Calculated properties

According to HSE06, CaCuO2 (space group Cmmm) (+1.5% uniaxial strain along [001]) has an atomic volume of 12 Å3/atom. According to HSE06, V6RhPd (space group Pm-3) (remark: without LO-TO splitting) has a highest optical phonon frequency at Γ of 293 cm^-1. At the r2SCAN+D3(BJ) level, Hf2Te3SeCl4 (space group Cm) shows a calculated min. direct gap of 0.676 eV. At the MACE-MPA-0 (machine-learned potential) level, A15 niobium-tin (+2.4% axial strain along [001] at fixed cross-section) shows a strain energy Es of 7.476 meV/atom and a longitudinal stress in uniaxial tension (+) or compression (−) of 5.157 GPa. According to r2SCAN, Sr3HfZrO7 (space group I4mm) (at the lattice parameters of Sr3HfTiO7) has an electron effective mass m* of 0.52 m_e. According to r2SCANh, PbN3I (space group P21/m) has an absorption edge at α = 10 μm⁻¹ of 3.454 eV, a reflectance R at λ = 589 nm of 19.78 %, a refractive index n (λ = 589 nm) of 2.602, a k at 589 nm of 0.000, a refractive index n (λ = 193 nm) of 1.424 and a k at 193 nm of 1.783. According to r2SCAN, Mg4IrPtAl2 (space group P-6m2) (-2% (0001) biaxial strain) has a strain energy Es of 11.91 meV/atom and a ⟨σ∥⟩ (tension positive) of -5.644 GPa. At the PBEsol level, La3Cu3Bi4 (space group I-43d) (ε_[110] = +1%, uniaxial) shows a strain energy Es of 0.867 meV/atom and a longitudinal stress in uniaxial tension (+) or compression (−) of 1.145 GPa.